Compound, Space group, System, Theory, Remark, E_form [eV]
Co9B2Ge4, I-42m, "neutral interstitial B, 30-atom supercell, referenced to the pure elements", GGA-PBEsol, -, 0.49
SrMg6Zn4, P-6m2, "neutral Mg vacancy (11-fold site), 33-atom supercell, referenced to the pure elements", N12, doubtful: it includes the strain energy of another functional's geometry, 1.34